With GGA-PBE, we obtain for tetragonal Al2 O6 Sr1 Zr1 (space group P4/mmm) (at 2 GPa) a volume of 10.2 Å³/atom.
With rigid-ion Morse (force field), we obtain for tetragonal Ba2 O6 Sn1 Zr1 (space group P4/mmm) a shear modulus (Hill average) of 97.80 GPa, a Young's modulus (Hill average) of 245.3 GPa, an elastic constant C11 of 292.9 GPa, an elastic constant C12 of 112.6 GPa, an elastic constant C13 of 89.92 GPa and an elastic constant C33 of 324.2 GPa.
With LDA, we obtain for HfZrSn2S8 (space group P3m1) a volume of 21.5 Å³/atom.
With PET-OMat-S (machine-learned potential), we obtain for trigonal In3 N2 Sb1 (space group P3m1) a formation energy of 0.11 eV/atom.